{"compound": "Se₅S", "space_group": "No. 5", "method": "HSEsol", "calculated minimum direct energy gap [eV]": 2.16, "density ρ [g cm⁻³]": 4.47, "ΔE vs. competing phases [meV per atom]": 19}
{"compound": "Nb4C3Br2", "space_group": "P-3m1", "system": "spin-orbit: if heavy", "method": "linear response in r²SCAN", "electron-phonon coupling constant": 0.65}
{"compound": "In₄Mg₂Ge₂AsP₇", "space_group": "No. 8", "method": "HSE06 hybrid DFT", "E_form [eV/atom]": -0.35}
{"compound": "AlGaCdSiAs₄", "space_group": "No. 82", "method": "r²SCANh", "volume [Å3/atom]": 23.2}
{"compound": "Li2Sr5Ca10Si4S18", "space_group": "R-3m", "method": "r²SCAN+rVV10 with independent particles and HSE06's gap, at long wavelengths", "long-wavelength birefringence in the independent-particle approximation": 0.038, "long-wavelength refractive index (IPA)": 2.27}
{"compound": "NiCrSb₂", "space_group": "No. 164", "method": "r2SCAN meta-GGA", "shear elastic modulus [GPa]": 49, "E-modulus [GPa]": 125}
{"compound": "Ca₃N₂(201̄) surface", "space_group": "No. 12", "method": "r2SCAN meta-GGA", "E_surf [J/m²]": 0.55}
{"compound": "Ga₂PdLi(110) surface", "space_group": "No. 225", "method": "r2SCAN meta-GGA", "E_surf [J/m²]": 0.80}
{"compound": "Ni₂GeO₄", "space_group": "No. 227", "method": "r2SCAN meta-GGA", "maximum atomic magnetic moment μ_max [Bohr magnetons]": 1.65, "magnetization [T]": 0.00, "energy of the lowest non-ferromagnetic order relative to the ferromagnetic state [meV per magnetic atom]": -5, "experiment": "ordered moment 2.2 μB (spinel, for Ni, neutron diffraction)"}
{"compound": "Fe₂MnO₅", "space_group": "No. 63", "method": "r²SCAN+U", "shear elastic modulus [GPa]": 78, "E-modulus [GPa]": 206}
{"compound": "NaLiY3Te2Se3", "space_group": "R3m", "method": "r²SCAN+rVV10", "volume [Å3/atom]": 26.0}
{"compound": "Ni₄CaO₈", "space_group": "No. 11", "method": "r²SCAN+U", "magnetization M [μB/atom]": 0.00}
{"compound": "Zn₄Cu₃Pd(114) surface", "space_group": "No. 139", "method": "r2SCAN meta-GGA", "E_surf [J/m²]": 1.29}
{"compound": "Pt₃Ge₂Te(011) surface", "space_group": "No. 62", "method": "r²SCAN+rVV10", "work function φ [eV]": 4.81}
{"compound": "CoGeNb2O8", "space_group": "C2/m", "method": "r²SCAN+U", "magnetization M [μB/atom]": 0.00}
{"compound": "PdBe₃Te₄", "space_group": "No. 115", "system": "temperature: 300", "method": "Boltzmann equation in r²SCAN+rVV10", "orientation-averaged phonon thermal conductivity at 300 K from r²SCAN Boltzmann transport calculations [W m⁻¹ K⁻¹]": 20.13, "κ_lat along the lowest-conductivity axis (T = 300 K, r2SCAN+rVV10) [W m⁻¹ K⁻¹]": 6.31, "r2SCAN+rVV10 anisotropy ratio (max/min) of the lattice thermal conductivity at 300 K": 4.3, "mode-averaged phonon linewidth normalized by frequency at 300 K in r2SCAN with van der Waals corrections [%]": 0.3, "fractional contribution of intermode tunnelling to κ_ph at T = 300 K from the phonon Boltzmann equation in r2SCAN [%]": 0.57}
{"compound": "Pt₄SrP₆(110) surface", "space_group": "No. 15", "method": "r2SCAN meta-GGA", "remark": "may be polar", "E_surf [J/m²]": 1.36}
{"compound": "BaBeSiSe4", "space_group": "Ama2", "system": "temperature: 300, bands: hse06, carriers: holes, doping: 19", "method": "strained cells' stresses (r²SCAN)", "longitudinal modulus C_L as entered in AMSET [GPa]": 61}
{"compound": "double perovskite TaInBa₂O₆", "method": "HSE06 hybrid DFT", "calculated band gap [eV]": 5.95}
{"compound": "Nb₈Ca₇O₂₄", "space_group": "No. 6", "method": "r2SCAN meta-GGA", "shear elastic modulus [GPa]": 86, "E-modulus [GPa]": 222}
{"compound": "ZnB₂O₄", "space_group": "No. 82", "system": "temperature: 300, grain: 20", "method": "HSE06 hybrid DFT", "lattice thermal conductivity along the c axis at 300 K (BTE, HSE06) [W m⁻¹ K⁻¹]": 29.68}
{"compound": "CsNa7Br2", "space_group": "P4/mmm", "method": "optB86b-vdW", "volume [Å3/atom]": 34.7}
{"compound": "SnMgTl₂Te₄", "space_group": "No. 121", "system": "temperature: 300", "method": "r²SCAN+rVV10", "lattice thermal conductivity along the c axis at 300 K (BTE, r2SCAN) [W m⁻¹ K⁻¹]": 0.55}
{"compound": "ordered Ge₀.₅Si₀.₅As", "space_group": "No. 160", "method": "TASK", "calculated TASK lowest direct band gap minus fundamental band gap [eV]": 1.08}
{"compound": "In₂Mg₂Pb₂NaKSe₈", "space_group": "No. 12", "method": "r2SCAN meta-GGA", "density ρ [g cm⁻³]": 5.74, "crystal binding energy relative to isolated atoms [eV/atom]": 3.24}
{"compound": "Be₂Hf₃C₄", "space_group": "No. 166", "method": "phonons alone in r²SCAN, at 300 K", "electronic mean free path ℓ at T = 300 K calculated with r²SCAN [nm]": 24.3}
{"compound": "BaHfF6", "space_group": "R-3", "method": "r2SCAN meta-GGA", "E_form [eV/atom]": -4.16}
{"compound": "Y₂Ge₃", "space_group": "No. 69", "method": "r2SCAN meta-GGA", "median-to-maximum ratio of the plasma frequencies along the three principal axes": 0.78, "flat-surface absorptance averaged over the solar spectrum [%]": 50, "light transmittance τ_v of a layer of thickness 10 nm under daylight illumination [%]": 24, "−Re(ε)/Im(ε) at a wavelength of 633 nm": 0.00, "R at 633 nm [%]": 49, "difference in %R between polarizations (λ = 633 nm) [points]": 6}
{"compound": "Bi₂SnMg₄Ba", "space_group": "No. 166", "system": "temperature: 900, bands: hse06, carriers: electrons, doping: 19", "method": "AMSET without the carriers' screening of phonons (r²SCAN's bands fitted to HSE06's, with spin-orbit coupling)", "μ_n at 900 K from AMSET [cm2/V·s]": 56, "AMSET electron mobility along the second-best axis at 900 K [cm2/V·s]": 73, "relative contribution of polar optical phonons to electron scattering in the pure crystal at 900 K [%]": 90, "polar optical phonon scattering rate of electrons in the pure crystal at 900 K [per ps]": 102.4, "electron mobility at n = 10¹⁹ cm⁻³ and 900 K (AMSET) [cm2/V·s]": 53, "σ (AMSET, n_e = 10¹⁹ cm⁻³, T = 900 K) [S/cm]": 128}
{"compound": "HgBe5I12", "space_group": "C2", "method": "r2SCAN meta-GGA", "calculated band gap [eV]": 2.70}
{"compound": "Ca₂HBr₂F", "space_group": "No. 115", "system": "start: r²SCAN", "method": "GW (G₀W₀@r²SCAN)", "calculated band gap [eV]": 7.13}
{"compound": "MnMg₄Te₄S(210) surface", "space_group": "No. 82", "method": "r²SCAN+rVV10", "E_surf [J/m²]": 0.51}